DFT results

Compound  Space group  System  Functional  Result
G-lanthanum disilicate  No. 14  gap: HSE06, wavelength: 265, thickness: 500  r2SCAN with independent particles and HSE06's gap  spread of the onset of absorption between polarisations 0.05 eV; absorption coefficient at 265 nm 0.00 per μm; limiting solar efficiency of a film 500 nm thick 0.0 %; electronic permittivity by independent particles 3.02; Abbe number 59.8
Cs₅GeH₃N₂O₃  No. 1  gap: HSE06, wavelength: 589, thickness: 500  r2SCAN with independent particles and HSE06's gap  spread of the onset of absorption between polarisations 0.64 eV; absorption coefficient at 589 nm 0.00 per μm; limiting solar efficiency of a film 500 nm thick 0.3 %; electronic permittivity by independent particles 3.16; Abbe number 27.4
BaMoO3F2  P-1  gap: HSE06, wavelength: 204, thickness: 500  r2SCAN with independent particles and HSE06's gap  spread of the onset of absorption between polarisations 0.12 eV; absorption coefficient at 204 nm 78.41 per μm; limiting solar efficiency of a film 500 nm thick 0.0 %; electronic permittivity by independent particles 3.28; Abbe number 32.9
BiFeO₆Sr₂  No. 14  gap: HSE06, wavelength: 589, thickness: 500  r2SCAN+U with independent particles and HSE06's gap  spread of the onset of absorption between polarisations 0.20 eV; absorption coefficient at 589 nm 0.07 per μm; limiting solar efficiency of a film 500 nm thick 11.6 %; electronic permittivity by independent particles 5.26
NbVO5  Pnma  gap: HSE06, wavelength: 589, thickness: 500  r2SCAN with independent particles and HSE06's gap  spread of the onset of absorption between polarisations 0.29 eV; absorption coefficient at 589 nm 0.00 per μm; limiting solar efficiency of a film 500 nm thick 1.0 %; electronic permittivity by independent particles 4.50; Abbe number 13.9
La₃O₆Y  No. 12  gap: HSE06, wavelength: 420, thickness: 500  r2SCAN with independent particles and HSE06's gap  spread of the onset of absorption between polarisations 0.10 eV; absorption coefficient at 420 nm 0.00 per μm; limiting solar efficiency of a film 500 nm thick 0.0 %; electronic permittivity by independent particles 4.09; Abbe number 39.1
Ag₂CdO₄  No. 88  gap: HSE06, wavelength: 589, thickness: 500  r2SCAN with independent particles and HSE06's gap  spread of the onset of absorption between polarisations 0.06 eV; absorption coefficient at 589 nm 0.00 per μm; limiting solar efficiency of a film 500 nm thick 18.5 %; electronic permittivity by independent particles 7.74
Cs₂O₇Se₂  No. 1  gap: HSE06, wavelength: 589, thickness: 500  r2SCAN with independent particles and HSE06's gap  spread of the onset of absorption between polarisations 0.46 eV; absorption coefficient at 589 nm 0.00 per μm; limiting solar efficiency of a film 500 nm thick 0.0 %; electronic permittivity by independent particles 2.60; Abbe number 48.8
BrIZr  No. 157  gap: HSE06, wavelength: 589, thickness: 500  r2SCAN with independent particles and HSE06's gap  spread of the onset of absorption between polarisations 0.01 eV; absorption coefficient at 589 nm 3.73 per μm; limiting solar efficiency of a film 500 nm thick 19.5 %; electronic permittivity by independent particles 7.32
AuCs₂I  No. 225  gap: G0W0, wavelength: 589, thickness: 500  r2SCAN with independent particles and G0W0's gap  spread of the onset of absorption between polarisations 0.00 eV; absorption coefficient at 589 nm 0.00 per μm; limiting solar efficiency of a film 500 nm thick 0.0 %; electronic permittivity by independent particles 3.57; Abbe number 22.9